rhombohedral Pb$_2$CSi [R3m, no. 160] / PET-MAD-S 1.6 (machine-learned potential) / mean atomic volume 24.5 Å³ per atom
hexagonal ordered Hg$_{0.5}$Zn$_{0.5}$Se [P6$_3$mc, no. 186] / Stillinger-Weber (force field) / mean atomic volume 25.3 Å³ per atom